{"compound": "Sn2HfNbO6", "space_group": "Fm-3m", "method": "PBEsol", "volume [A^3/atom]": 13.4}
{"compound": "Ba3CaF8", "space_group": "Pm-3m", "method": "HSE06@PBE", "calculated band gap [eV]": 7.99}
{"compound": "HfTaN2", "space_group": "P-3m1", "method": "PBEsol", "ρ0 × λ (∥ c) [10⁻¹⁶ Ω m²]": 18.99}
{"compound": "monoclinic Na2GaAlO4 (sodium gallium aluminum oxide)", "space_group": "Pc, #7", "method": "PBEsol", "mean bond length between the Na site and its 4 nearest neighbours [Å]": 2.322}